Calculated properties

Q: What does r2SCAN give for the H_i-N_i defect pair in Ru in P63/mmc, no. 194 (96-site supercell, H–N distance 2.75 Å, 2 shared host neighbors, H coordinated by 6 Ru and N by 6 Ru) (remark: not checked against measurements)?
A: The binding energy of the complex (positive if association is favoured) is -0.089 eV.